DFT results

Q: What does r²SCAN+rVV10 give for the reaction Co(py)* + pyridine(g) → Co(py)2* (py = pyridine) at the added Co atom (originally bonded to 4 Cl) on CoCl2(10-14) with one added CoCl2 unit (1.49 nm² supercell) (remark: not checked against measurements)?
A: The ΔE of ligand uptake is -0.82 eV.

Q: What does r²SCAN give for an H at an O vacancy site in amorphous In Zn oxide with In and Zn in the atomic ratio 1:2 (total charge +1, r(H–Zn) = 1.64 Å, r(H–In) = 1.89 and 2.45 Å, r_min(H···O) = 2.66 Å) (remark: a learned potential made the glass; this method's wavenumbers just missed their lab check)?
A: The highest harmonic vibrational frequency of H is 1558 cm-1 and the QTAIM charge of H is -0.44 e.

Task: estimate the ωB97M-V//ωB97X-D3(BJ) result for the gas-phase dissociative electron attachment e⁻ + SiMe3(NMe2) → SiMe3⁻ + NMe2 (remark: not checked against measurements).
Answer: thermochemical onset at 0 K 3.21 eV

Q: What does PBEsol on HSE06 geometries give for N on O's site next to N on O's site in bixbyite In2O3 (space group Ia-3) (charge +3, spin 1/2, about C1 symmetry, nucleus: O with 4 In at 2.12 to 2.23 Å, 2.82 Å from the atom with the most spin)?
A: The isotropic hyperfine interaction with the oxygen-17 nucleus is -0.19 MHz, the anisotropic ¹⁷O hyperfine coupling constant b (A∥ = a + 2b) is -4.58 MHz, the nuclear quadrupole coupling constant of ¹⁷O is -1.70 MHz and the local spin population from Voronoi analysis is 0.028 electrons.

Task: estimate the ωB97M-V without VV10//ωB97X-D3(BJ) result for gaseous Ir(PF3)2 (name: bis(trifluorophosphine)iridium) (remark: not checked against measurements).
Answer: mean electronic polarisability at zero frequency 13.2 Å³

Task: estimate the r²SCAN result for F substituting for O in amorphous Al2O3 sandwiched between Pt(111) electrodes (2.5 Å from the outermost atomic plane of the electrode at interface 1, coordinated by 2 Al and 1 Pt, 9.9×10¹³ cm⁻²) (remark: one site in one model; only its sign was checked against measurements).
Answer: ΔΦ_B,n (> 0 when the effective work function increases) -0.15 eV

Task: estimate the r²SCAN result for an In atom (bonded to 5 O at 2.05 to 2.32 Å) in amorphous In-Ga oxide (In:Ga = 1:5) (defect-free, quenched sample 1) (remark: such values missed their lab check, which had only other elements; a learned potential made the glass).
Answer: ¹¹⁵In quadrupolar coupling constant C_Q -292 MHz and electric field gradient asymmetry parameter 0.58

Q: What does ωB97M-V//ωB97X-D3(BJ) give for gaseous Ni(CNMe) (name: (methyl isocyanide)nickel) (remark: not checked against measurements; unsure, as CCSD(T) disagrees)?
A: The adiabatic ionization energy is 5.70 eV.

Q: What does PBE0-D3(BJ)//ωB97X-D3(BJ) give for the gas-phase dissociative ionization e⁻ + TiCl(OMe)3 → TiCl(OMe)2⁺ + OCH3 + 2 e⁻ (remark: not checked against measurements)?
A: The thermochemical onset at 0 K is 11.18 eV.

Task: estimate the r²SCAN result for the polar Pca2₁ phase of Hf0.25Zr0.75O2 with 6.25 cat.% Ge (unstressed, disorder represented by a single Zr23Hf7Ge2O64 quasirandom cell).
Answer: average clamped static dielectric constant 27.0, clamped static relative permittivity along a (long axis) 20.5, b-axis static k value at fixed strain 30.3 and ε_cc(0) at fixed strain, c being the polar axis 30.2

Q: What does r²SCAN+rVV10 give for the reaction Si-H + NH3 → Si-NH2 + H2 of one molecule with one Si-H bond in hydrogenated amorphous SiC with 42 atomic percent hydrogen (simulated as Si40C44H60) (attack at Si bearing 1 H and 3 C, leaving H attached to 1 Si, at one 1.5 Å bond selected for a low-energy product) (remark: this method missed its lab check on reaction energies; the glass is a bond-switching model)?
A: The Gibbs energy of reaction Δ_rG (25 °C, by-product as a free gas, all partial pressures 1 bar) is -0.39 eV, the Gibbs energy of reaction Δ_rG (400 °C, by-product as a free gas, all partial pressures 1 bar) is -0.25 eV and the Gibbs energy of reaction Δ_rG (900 °C, by-product as a free gas, all partial pressures 1 bar) is -0.12 eV.

Q: What does one-shot HSE06 on r²SCAN+rVV10 orbitals and geometries give for a t-HfO2 (001) slab in vacuum (P42/nmc, 6 cation layers) (clean surfaces, biaxial strain ε = -1.5%, indices of the 3.6 × 3.6 × 5.2 Å bulk cell) (remark: not checked against measurements; the k-mesh can miss a band edge)?
A: The ionisation potential averaged over the two faces is 8.67 eV, the average electron affinity (EA) of the top and bottom surfaces is 3.05 eV and the calculated energy gap (counting any surface states) is 5.62 eV.